formula; symmetry; theory; remark; alloy formation enthalpy from the R3m parent compounds In4GaAs5 and Al4GaAs5 [meV/atom]
Al3In5Ga2As10; No. 6; DFT-PBE; doubtful: it includes the strain energy of another functional's geometry; 9.400
Al2In2GaAs5; No. 6; DFT-PBE; doubtful: it includes the strain energy of another functional's geometry; 9.002